First-principles data

ScOsGe (P-62m, no. 189), (10-10) facet, 12.0 Å film by hybrid DFT (HSE06) → density of states within about 0.2 eV of the Fermi level 0.276 states/eV per atom
In$_{6}$Al$_{4}$P$_{7}$NAs$_{2}$ (Pm, no. 6) by DFT-PBEsol → volume 22.6 Å³ per atom
Cu$_{3}$Co (R-3m, no. 166) by DFT-PBEsol → volume 11.1 Å³ per atom
BaZnSn (P6$_{3}$/mmc, no. 194), (11-20) facet, 4.6 Å film by GAM → ionization energy 2.97 eV